{"formula": "WVSeTe3", "sg": "P3m1", "xc": "rev-vdW-DF2", "maximum local spin moment [μB]": 0.824}